When FeGeNb (Pnma, orthorhombic) is calculated with DFT (r2SCAN), the formation energy per atom is -0.36 eV/atom.
We ran DFT (r2SCAN) on Ir4ThZr3 (Pmm2, orthorhombic) and found that its formation energy per atom is -0.92 eV/atom.